Rb$_{2}$ReO$_{4}$ [C2/m] by r2SCAN → distance between the nearest rhenium and oxygen atoms 1.78 Å, distance between the nearest rubidium and oxygen atoms 2.82 Å
LaFeGa4 [Pmma] by r2SCAN → distance between the nearest iron and gallium atoms 2.33 Å, distance between the nearest lanthanum and gallium atoms 3.09 Å
La$_{4}$NiAl$_{3}$O$_{12}$ [I4/mmm] by r2SCAN+U → distance between the nearest nickel and oxygen atoms 1.85 Å, distance between the nearest aluminum and oxygen atoms 1.86 Å, distance between the nearest lanthanum and oxygen atoms 2.68 Å
K$_{4}$PbPu$_{3}$O$_{12}$ [R$\bar{3}$] by r2SCAN+U → distance between the nearest plutonium and oxygen atoms 1.91 Å, distance between the nearest lead and oxygen atoms 2.42 Å, distance between the nearest potassium and oxygen atoms 2.85 Å
CaSbTe$_{2}$F [P4/nmm] by r2SCAN+rVV10 → distance between the nearest calcium and fluorine atoms 2.42 Å, distance between the nearest antimony and tellurium atoms 2.76 Å
Pd12ZnSb3 [P4/mmm] by r2SCAN → distance between the nearest palladium and antimony atoms 2.73 Å, Pd–Pd nearest-neighbor distance 2.75 Å, distance between the nearest palladium and zinc atoms 2.75 Å
DyWB4 [Pbam] by r2SCAN → B–B nearest-neighbor distance 1.76 Å, distance between the nearest tungsten and boron atoms 2.36 Å, distance between the nearest dysprosium and boron atoms 2.67 Å
ordered Rb0.5K1.5MgSn [Pm] by r2SCAN → distance between the nearest magnesium and tin atoms 2.78 Å, distance between the nearest potassium and tin atoms 3.77 Å, K–K nearest-neighbor distance 3.79 Å, distance between the nearest rubidium and potassium atoms 3.80 Å
SrRhCd$_{2}$ [Cmcm] by r2SCAN → distance between the nearest rhodium and cadmium atoms 2.78 Å, distance between the nearest strontium and rhodium atoms 3.04 Å
Au$_{2}$S (gold(I) sulfide) [P4/nmm] by r2SCAN+rVV10 → distance between the nearest gold and sulfur atoms 2.39 Å
BNH$_{2}$F$_{2}$ [Cmc2$_{1}$] by r2SCAN+rVV10 → distance between the nearest nitrogen and hydrogen atoms 1.02 Å, distance between the nearest boron and fluorine atoms 1.40 Å
K2CuF5 [P4/mmm] by r2SCAN → distance between the nearest copper and fluorine atoms 1.87 Å, distance between the nearest potassium and fluorine atoms 2.82 Å
Na2HgCdBr6 [R3] by r2SCAN+rVV10 → distance between the nearest cadmium and bromine atoms 2.72 Å, distance between the nearest mercury and bromine atoms 2.75 Å, distance between the nearest sodium and bromine atoms 2.87 Å
Fr$_{2}$NaUCl$_{6}$ [Fm$\bar{3}$m] by r2SCAN+U → distance between the nearest uranium and chlorine atoms 2.75 Å, distance between the nearest sodium and chlorine atoms 2.76 Å, distance between the nearest francium and chlorine atoms 3.90 Å
Y3Cu4Zn2 [C2/m] by r2SCAN → Cu–Cu nearest-neighbor distance 2.46 Å, distance between the nearest copper and zinc atoms 2.46 Å, distance between the nearest yttrium and copper atoms 2.94 Å
NiCl$_{6}$F$_{2}$ [C2/m] by r2SCAN+U+rVV10 → distance between the nearest nickel and fluorine atoms 1.94 Å, Cl–Cl nearest-neighbor distance 2.00 Å, distance between the nearest nickel and chlorine atoms 2.45 Å
La$_{8}$Co$_{3}$ [R$\bar{3}$] by r2SCAN → distance between the nearest lanthanum and cobalt atoms 2.72 Å
TaAu [P4/nmm] by r2SCAN → Au–Au nearest-neighbor distance 2.87 Å, Ta–Ta nearest-neighbor distance 2.87 Å
Y$_{2}$Ni$_{4}$AlSi$_{3}$ [P$\bar{4}$m2] by r2SCAN → distance between the nearest nickel and silicon atoms 2.29 Å, distance between the nearest nickel and aluminum atoms 2.37 Å, distance between the nearest yttrium and nickel atoms 3.01 Å
Ni$_{2}$PtS$_{4}$ [Imma] by r2SCAN → distance between the nearest nickel and sulfur atoms 2.20 Å, distance between the nearest platinum and sulfur atoms 2.38 Å
CsLiLaCl5 [C2/c] by r2SCAN+rVV10 → distance between the nearest lithium and chlorine atoms 2.38 Å, distance between the nearest lanthanum and chlorine atoms 2.77 Å, distance between the nearest cesium and chlorine atoms 3.33 Å
Rb$_{5}$AgO$_{2}$(CO$_{3}$) [Pmm2] by r2SCAN+rVV10 → distance between the nearest carbon and oxygen atoms 1.29 Å, distance between the nearest silver and oxygen atoms 2.01 Å, distance between the nearest rubidium and oxygen atoms 2.71 Å
Sr$_{6}$Cu$_{2}$In [Immm] by r2SCAN → Cu–Cu nearest-neighbor distance 2.42 Å, distance between the nearest strontium and copper atoms 3.15 Å, distance between the nearest strontium and indium atoms 3.44 Å
BaSrMgF$_{6}$ [P$\bar{3}$1c] by r2SCAN → distance between the nearest magnesium and fluorine atoms 2.00 Å, distance between the nearest strontium and fluorine atoms 2.40 Å, distance between the nearest barium and fluorine atoms 2.62 Å